When a surface O atom (bonded to 2 Hf, and to C of the adsorbate; level with the adsorbate-free surface's top heavy atom) beside intact adsorbed acetic acid on pristine ($\bar{1}$11) facet of m-HfO$_2$ (adsorbed at an areal density of 0.76/nm²) is calculated with r²SCAN+rVV10 (remark: at best metastable, as a reacted form is lower), the shortest bond length O-Hf is 2.10 Å, the longest bond length O-Hf is 2.21 Å and the bond length O-C (to the adsorbate) is 1.40 Å.